Calculated properties

hydroxylated monoclinic HfO2(001), with 7.6 bridging OH per nm², then modified (OH replaced by F: 5.7 per nm²), recoil ejection of HfF from the surface, HfF with its bridging ligands kicked collectively along the outward normal, 4 Hf–O + 1 Hf–F + 1 F–Hf bonds to the surface, Hf depth 1.16 Å below the top atom, cell area 1.06 nm², 0 K / r²SCAN molecular dynamics (remark: not checked against measurements) / outward kinetic energy left to the HfF2O once it has escaped (estimated after a recoil of 17.54 eV): 1.99 eV / outward kinetic energy left to the HfF2O once it has escaped (estimated after a recoil of 29.24 eV): 13.72 eV
polar orthorhombic HfO2 (space group 29) with a cation-site Sn fraction of 6.25%, -2% biaxially strained (001) film, disorder represented by a single Hf30Sn2O64 SQS, concerted polarization flip via Pbcm as the oxygens pass between cations from one side of their plane to the other / LDA (remark: the same calculation in r2SCAN+rVV10 missed its lab check; real films switch at far lower fields) / intrinsic coercive field from the path's steepest slope (forward): 22.6 MV/cm / intrinsic coercive field from the path's steepest slope (backward): 22.2 MV/cm
gaseous Cr(CO)4(NCMe), name: (acetonitrile)tetracarbonylchromium / r²SCAN-D4//ωB97X-D3(BJ) (remark: not checked against measurements) / anion vertical detachment energy (the anion is rearranged): 2.11 eV
the reaction CH3CH2OH* → CH3CHOH* + H* on Rh(111) precovered with 9.9 F per nm², 1.01 nm² cell / harmonic transition-state theory on rev-vdW-DF2 (remark: this method missed its lab check on clean surfaces' barriers; includes a transfer of charge that depends on the cell, and is probably overstated) / log10 of the backward rate constant in s⁻¹ (300 °C, per site at unit coverages): 0.7
HCHO adsorbed on Al-terminated D023-ZrAl3(110) / r²SCAN+rVV10//rev-vdW-DF2 (remark: the same calculation in rev-vdW-DF2 missed its lab check) / adsorption energy (negative if bound): -1.95 eV / formation energy (against CH4(g), H2O(g) and H2(g)): 0.66 eV
N at the Σ3 (111)[1-10] STGB in bcc W, interstitially segregated, 1.44 solute atoms per square nanometre / LAK + Landauer transport (remark: the same calculation in r2SCAN missed its lab check on pure metals' clean boundaries; may not be converged) / specific resistance added to the clean boundary's: -0.13 fΩ m² / specific resistance: 1.55 fΩ m² / mean electron reflection probability: 53.3 % / Landauer conductance per area: 0.3444 ×10¹⁵ S/m²
zinc-blende ZnS, silver at an interstitial site / r²SCAN / distance from the Ag atom to its nearest neighbour, S (charge -1): 2.37 Å
CH3C(CH3)NCCH3(a) → CH3C(CH3)N(a) + CH3C(a) at the Al-terminated NiAl(100) surface / harmonic transition-state theory on r²SCAN+rVV10//rev-vdW-DF2 (remark: the same calculation in rev-vdW-DF2 missed its lab check on barriers; a structure isn't fully relaxed) / log10 of the forward rate constant in s⁻¹ (200 °C): 9.0 / log10 of the forward rate constant in s⁻¹ (300 °C): 10.0 / log10 of the forward rate constant in s⁻¹ (400 °C): 10.7 / log10 of the backward rate constant in s⁻¹ (300 °C, per site at unit coverages): -2.6
HfC (space group Fm-3m), interstitial lithium diffusion / r²SCAN / Bader charge of Li (at the transition state): 0.78 e / magnetic moment of Li (at the transition state): 0 μB / relaxation volume (at the transition state): 10.7 Å³ / shortest Li-C distance (at the transition state): 1.79 Å / shortest Li-Hf distance (at the transition state): 2.02 Å
bare AlN (10-10) substrate, C atom (in C6H14N; bonded to 3 H and C; C-C 1.54 Å; one of 2 alike) of the adsorbed product of the step SiH3(NiPr2) → SiH3* + NiPr2*, areal coverage of 1.08 per square nanometer / r²SCAN on r²SCAN+rVV10 geometries (remark: the product may have lower forms) / Bader charge of C (ground state): 0.05 e / Bader charge of C (with the core hole, counting its charge): -1.07 e / adsorbate's gain of Bader electrons with the core hole (which overstates the charge transfer): 0.17 / range of the initial-state C 1s shifts over the like atoms (highest less lowest): 0.15 eV
4H-SiC, silicon-site iridium, 4H polytype, charge 0, spin 1/2, on the hexagonal site of Si, about Cs symmetry, nucleus: C with 3 Si at 1.84 to 1.86 Å and 1 Ir at 2.05 Å, 2.05 Å from the atom with the most spin / r²SCAN on HSE06 geometries / net spin on the atom (in its Voronoi cell): 0.141 electrons
Ru (space group P63/mmc), random distribution of Co on the Ru sublattice, 12.0 defects per 100 lattice sites, initialized ferromagnetically, no phonons, orientationally averaged, Mott two-current model without spin mixing / LDA + Kubo-Greenwood on PBEsol geometries (remark: spin mixing could raise it; functionals differ widely on it) / residual resistivity: 10.5 μΩ cm / residual resistivity per defect concentration: 0.88 μΩ cm per % of sites